Calculated properties

Q: What does r²SCAN give for a neutral Ni vacancy in CoFeNiO4 in Imma (28-atom cell)?
A: The net spin moment of the cell is 24 μB and the largest spin moment on one atom is 3.749 μB.

Task: estimate the PBEsol result for the (100) surface of ScCoBN in P4/nmm (8.2 Å film).
Answer: work function 4.1 eV

Task: estimate the r2SCAN+rVV10 result for orthorhombic V3SiC(110) in Cmcm, #63 (11.5 Å thin film).
Answer: work function 3.9 eV

Task: estimate the PBEsol result for orthorhombic Hf5MoCu2 in Fmmm, #69.
Answer: density of states within about 0.4 eV of the Fermi level 0.992 states/eV per atom